Q: What does ωB97M-V//ωB97X-D3(BJ) give for the gas-phase dissociative ionization e⁻ + Sn(allyl)Me3 → Sn(allyl)Me2⁺ + CH3 + 2 e⁻ (remark: not checked against measurements)?
A: The minimum energy thermochemically required for the reaction at 0 K is 9.04 eV.

Q: What does ωB97M-V//ωB97X-D3(BJ) give for the gas-phase dissociative ionization e⁻ + C5F12 → n-C4F9 + CF3⁺ + 2 e⁻ (parent molecule: perfluoropentane)?
A: The minimum energy thermochemically required for the reaction at 0 K is 12.85 eV.

Task: estimate the ωB97M-V//ωB97X-D3(BJ) result for the gas-phase ion-pair formation e⁻ + SnMe3Ph → SnMe3⁺ + Ph⁻ + e⁻ (remark: not checked against measurements).
Answer: minimum energy thermochemically required for the reaction at 0 K 8.61 eV

Q: What does B2GP-PLYP-D3(BJ)//ωB97X-D3(BJ) give for dissociative ionization of gas-phase RuCl4 by electron impact to give RuCl3⁺ + Cl + 2e⁻ (remark: not checked against measurements; a ground state's spin is unsure)?
A: The minimum energy thermochemically required for the reaction at 0 K is 11.91 eV.

Task: estimate the PBE0-D3(BJ)//ωB97X-D3(BJ) result for the gas-phase dissociative electron attachment e⁻ + Ni(EtCp)F → NiF⁻ + EtCp (remark: not checked against measurements; a ground state's spin is unsure).
Answer: minimum energy thermochemically required for the reaction at 0 K 2.13 eV

Task: estimate the B2GP-PLYP-D3(BJ)//ωB97X-D3(BJ) result for the gas-phase ion-pair formation e⁻ + nPrCOOH → nPr⁺ (rearranged) + HOCO⁻ + e⁻ (parent molecule: butyric acid) (remark: not checked against measurements).
Answer: minimum energy thermochemically required for the reaction at 0 K 9.72 eV

Task: estimate the r2SCAN-D4//ωB97X-D3(BJ) result for the gas-phase ion-pair formation e⁻ + RhCp(thf) → Rh(thf)⁺ + Cp⁻ + e⁻ (thf: tetrahydrofuran) (remark: not checked against measurements).
Answer: minimum energy thermochemically required for the reaction at 0 K 7.79 eV

Task: estimate the r2SCAN-D4//ωB97X-D3(BJ) result for the ionizing collision of an electron with a free GeCl3(OCH2CF3) molecule producing GeCl2(OCH2CF3) + Cl⁺ + 2e (remark: not checked against measurements).
Answer: minimum energy thermochemically required for the reaction at 0 K 16.73 eV

Task: estimate the ωB97M-V//ωB97X-D3(BJ) result for dissociative ionization of gas-phase Si2H3 by electron impact to give SiH2Si⁺ + H + 2e⁻ (parent molecule: disilenyl radical) (remark: not checked against measurements).
Answer: minimum energy thermochemically required for the reaction at 0 K 10.46 eV

Q: What does B2GP-PLYP-D3(BJ)//ωB97X-D3(BJ) give for the gas-phase dissociative ionization e⁻ + Hf(NH2)2(NMe2)2 → Hf(NH2)2(NMe2) + NMe2⁺ + 2 e⁻ (remark: not checked against measurements; a ground state's spin is unsure; the ion is taken intact, though it has a lower isomer)?
A: The minimum energy thermochemically required for the reaction at 0 K is 12.95 eV.

Q: What does PBE0-D3(BJ)//ωB97X-D3(BJ) give for the gas-phase dissociative electron attachment e⁻ + SnMeBr → SnMe⁻ + Br (remark: not checked against measurements)?
A: The minimum energy thermochemically required for the reaction at 0 K is 2.53 eV.

Q: What does PBE0-D3(BJ)//ωB97X-D3(BJ) give for the gas-phase ion-pair formation e⁻ + SiCl2(NEtMe) → SiCl2⁻ + NEtMe⁺ (rearranged) + e⁻ (remark: not checked against measurements)?
A: The minimum energy thermochemically required for the reaction at 0 K is 6.28 eV.

Task: estimate the PBE0-D3(BJ)//ωB97X-D3(BJ) result for the gas-phase dissociative ionization e⁻ + P(NCO)3 → P(NCO)2⁺ + NCO + 2 e⁻ (remark: not checked against measurements).
Answer: minimum energy thermochemically required for the reaction at 0 K 11.47 eV

Q: What does r2SCAN-D4//ωB97X-D3(BJ) give for the gas-phase dissociative ionization e⁻ + SbI → Sb⁺ + I + 2 e⁻ (remark: not checked against measurements; an atom's spin-orbit lowering may be too small)?
A: The minimum energy thermochemically required for the reaction at 0 K is 11.06 eV.

Task: estimate the CCSD(T)//ωB97X-D3(BJ) result for the gas-phase dissociative electron attachment e⁻ + Hdmpd → CH3CCHC(CH2)CH3⁻ + CH3 (parent molecule: 2,4-dimethyl-1,3-pentadiene) (remark: not checked against measurements).
Answer: minimum energy thermochemically required for the reaction at 0 K 3.04 eV

Q: What does r2SCAN-D4//ωB97X-D3(BJ) give for the gas-phase dissociative ionization e⁻ + SiF2Br2 → SiFBr2⁺ + F + 2 e⁻ (remark: not checked against measurements)?
A: The minimum energy thermochemically required for the reaction at 0 K is 14.48 eV.

Task: estimate the CCSD(T)//ωB97X-D3(BJ) result for gas-phase negative ion formation via e⁻ + MoH2F2 → MoH2F + F⁻ (remark: not checked against measurements; a ground state's spin is unsure).
Answer: minimum energy thermochemically required for the reaction at 0 K 2.03 eV

Q: What does CCSD(T)//ωB97X-D3(BJ) give for the gas-phase dissociative ionization e⁻ + BrF2 → BrF + F⁺ + 2 e⁻ (remark: not checked against measurements)?
A: The minimum energy thermochemically required for the reaction at 0 K is 18.48 eV.

Q: What does B2GP-PLYP-D3(BJ)//ωB97X-D3(BJ) give for the gas-phase ion-pair formation e⁻ + InH3(NHMe2) → InH2(NHMe2)⁺ + H⁻ + e⁻ (remark: not checked against measurements)?
A: The minimum energy thermochemically required for the reaction at 0 K is 7.98 eV.

Q: What does ωB97M-V//ωB97X-D3(BJ) give for gas-phase negative ion formation via e⁻ + WOCl4(C2H4) → WOCl3(C2H4) + Cl⁻ (remark: not checked against measurements)?
A: The minimum energy thermochemically required for the reaction at 0 K is -1.05 eV.

Task: estimate the PBE0-D3(BJ)//ωB97X-D3(BJ) result for the gas-phase ion-pair formation e⁻ + In(O)Me → InMe⁺ + O⁻ + e⁻ (remark: not checked against measurements).
Answer: minimum energy thermochemically required for the reaction at 0 K 9.21 eV

Q: What does PBE0-D3(BJ)//ωB97X-D3(BJ) give for the gas-phase dissociative ionization e⁻ + SiH2(NHtBu) → SiH(NHtBu) + H⁺ + 2 e⁻ (remark: not checked against measurements)?
A: The minimum energy thermochemically required for the reaction at 0 K is 15.84 eV.

Task: estimate the ωB97M-V//ωB97X-D3(BJ) result for the gas-phase dissociative electron attachment e⁻ + Si(OH)2(OMe) → Si(OH)(OMe) + OH⁻ (remark: not checked against measurements).
Answer: minimum energy thermochemically required for the reaction at 0 K 1.50 eV

Task: estimate the PBE0-D3(BJ)//ωB97X-D3(BJ) result for the gas-phase dissociative ionization e⁻ + PPhCl2 → PPhCl + Cl⁺ + 2 e⁻ (remark: not checked against measurements).
Answer: minimum energy thermochemically required for the reaction at 0 K 16.20 eV